Calculated properties

compound; system; functional; remark; static permittivity perpendicular to c (at fixed strain); static permittivity along c (at fixed strain)
wurtzite ZnO with Li on 16.7% of the cation sites and Al on 16.7% of the cation sites; stress-free, one quasi-random Zn32Li8Al8O48 cell; HSE06; not checked against measurements; 8.30; 9.11
wurtzite GaN with Zn on 25% of the cation sites and Nb on 12.5% of the cation sites; stress-free, one quasi-random Ga30Zn12Nb6N48 cell; PBEsol; not checked against measurements; 12.43; 15.00
w-GaN with 25% Sc on the cation sublattice, ordered as complete columns parallel to c; no applied stress or strain, modeled with a Ga₃₆Sc₁₂N₄₈ cell; PBEsol; not checked against measurements; 11.02; 12.83
wurtzite AlN with Mg on 12.5% of the cation sites and Sn on 12.5% of the cation sites; stress-free, one quasi-random Al36Mg6Sn6N48 cell; r²SCAN+rVV10; -; 8.47; 10.16